DFT results

DFT (PBE) predicts that Cd3S2SeTeZn (space group Pm) (1 + 1 superlattice) has an average volume per atom of 27.8 Å³ per atom.

SCAN gives Ba2Sb (space group I4/mmm) a density of states within about 0.4 eV of the Fermi energy of 0.530 states/eV per atom.

SCAN gives an ultrathin sheet of tungsten disulphide an electron affinity χ of 3.95 eV.

DFT (PBEsol) gives CsCl-type CsI (space group Pm-3m) a lattice parameter along the a axis of 4.512 Å, a mass density of 4.697 g/cm³, an average nearest-neighbor distance ⟨d_NN⟩ of 3.907 Å and a mean interatomic distance between iodine and its 8 nearest neighbouring atoms of 3.907 Å. In the lab, CsI (Pm-3m) shows a = 4.58 Å (CsCl type, X-ray diffraction) and a density of 4.51 g/cm³ (CsCl type).

r2SCAN meta-GGA predicts that GeSi7Ta2W2 (space group Pm) (2 + 2 superlattice) has a mean interatomic distance between tungsten and its 10 nearest neighbouring atoms of 2.656 Å and a mean interatomic distance between tantalum and its 10 nearest neighbouring atoms of 2.668 Å.

rev-vdW-DF2 predicts that an ultrathin sheet of germanium carbide (two layers, parallel, C over Ge) (remark: doubtful) has an electron affinity χ of 3.16 eV.

PBE+U gives BaSrCuO2Te (space group P4mm) (1 + 1 superlattice) a density of states within about 0.4 eV of the Fermi energy of 0.286 states/eV per atom.

GW (G0W0@PBE) predicts that Al2GaInN4 (space group P3m1) (1 + 1 superlattice) has a theoretical electronic band gap of 2.30 eV.

revPBE gives NbSi8Ta2Ti (space group C222) (1 + 1 superlattice) a density of states within about 0.4 eV of the Fermi energy of 0.323 states/eV per atom.

MACE-MPA-0 (machine-learned potential) predicts that Ru2NiPtGeSi3 (space group Pm) (2 + 2 superlattice) has an average volume per atom of 14.1 Å³ per atom.

PBE+D3(BJ) predicts that an ultrathin sheet of GaInTe2 (two layers, turned 180°, Te over In) (remark: doubtful) has a valence band maximum below the vacuum level of 5.06 eV.

vdW-DF-cx predicts that FeCoPd2B4 (space group Pm) (remark: doubtful: it includes the strain energy of another functional's geometry) has a formation enthalpy of -0.24 eV/atom.

DFT (PBEsol) gives Ge2Ni2PtRuSi2 (space group P1) (2 + 2 superlattice) a formation enthalpy of -0.48 eV/atom.

DFT (PBEsol) gives As4In6PSb (space group P3m1) (2 + 2 superlattice) a theoretical electronic band gap of 0.00 eV.

DFT (PBEsol) predicts that AuNiPdSn (space group P3m1) has a lattice parameter along the a axis of 3.990 Å, a lattice parameter c of 5.132 Å, a mass density of 11.28 g/cm³, an average nearest-neighbor distance ⟨d_NN⟩ of 2.507 Å and a mean interatomic distance between gold and its 8 nearest neighbouring atoms of 2.742 Å.

DFT (PBE) gives C2NbTa2V (space group P3m1) (1 + 1 superlattice) a density of states within about 0.4 eV of the Fermi energy of 0.460 states/eV per atom.

DFT (PBE) gives AgCo2Zn (space group C2/m) a density of states within about 0.4 eV of the Fermi energy of 0.893 states/eV per atom, a spin polarization around the Fermi energy of -62.47 % and a maximum local spin moment of 1.612 Bohr magnetons.

LDA (VWN) predicts that an ultrathin sheet of S2SiTa2 (two layers, turned 180°, S over S) has a density of states within about 0.2 eV of the Fermi energy of 0.363 states/eV per atom.

PET-OMAD-S (machine-learned potential) gives AsGaInP (space group Pmm2) (3 + 3 superlattice) a Debye temperature derived from elastic moduli of 293.1 K.

r²SCAN+rVV10 gives GeS2 (space group Ibam) a theoretical electronic band gap of 2.21 eV. In experiments on GeS2 (amorphous), the optical gap is 3.07 eV (298 K, Tauc gap).

PBE+D3(BJ) gives Se4SnV (space group P2/m) a density of states within about 0.4 eV of the Fermi energy of 0.588 states/eV per atom, a spin polarization around the Fermi energy of 37.68 % and a maximum local spin moment of 0.889 Bohr magnetons.

r²SCAN+rVV10 predicts that NbSSeTe2W (space group P3m1) (1 + 1 superlattice) (remark: doubtful) has a density of states within about 0.4 eV of the Fermi energy of 0.435 states/eV per atom.

MACE-MPA-0+D3(BJ) (machine-learned potential) predicts that an ultrathin sheet of gallium(II) selenide (two layers, parallel, Se over Se) has an adhesion energy between the two layers of 0.168 J m-2.

GFN1-xTB (tight binding) predicts that Al2AsP (space group Pmmn) (2 + 2 superlattice) has a Hill shear modulus of 38.93 GPa, a Young's modulus (Voigt–Reuss–Hill average) of 101.8 GPa, an isotropic Poisson ratio (VRH) of 0.308, an aggregate compressional wave velocity V_P of 5.955 km/s, a polycrystalline transverse sound velocity of 3.139 km/s and a Debye temperature derived from elastic moduli of 408.0 K.

DFT (PBE) gives NiPd (space group P4/nmm) (4 + 4 superlattice) a net magnetic moment μ of 0.46 μ_B/atom.

DFT (PBEsol) gives Cd3Se2Te2Zn (space group Pm) a direction-averaged hole mass m_h (harmonic mean) of 0.155 m₀ and a max. Γ phonon freq. (computed cell) of 205.5 cm⁻¹.

DFT (PBE) gives Al2NP (space group R3m) a lattice parameter along the a axis of 3.481 Å, a lattice parameter c of 17.50 Å, a mass density of 2.685 g/cm³, an average nearest-neighbor distance ⟨d_NN⟩ of 2.041 Å and an avg. NN distance (Al) of 1.994 Å.

DFT (PBEsol) predicts that AlAs2Ga (space group P3m1) (1 + 1 superlattice) has a theoretical electronic band gap of 0.71 eV.

r2SCAN meta-GGA gives MnFeC2O6 (space group R32) (2 + 2 superlattice) (remark: not the ground state) a maximum local spin moment of 4.571 Bohr magnetons.

r2SCAN meta-GGA gives Zn4S3Se (space group Cm) an average volume per atom of 20.3 Å³ per atom.

DFT (PBE) predicts that AgAuNb2Sc2 (space group Cm) has a mean interatomic distance between niobium and its 12 nearest neighbouring atoms of 3.009 Å.

DFT (PBEsol) predicts that Co2FeMn (space group P4/mmm) (remark: doubtful) has a theoretical electronic band gap of 0.00 eV.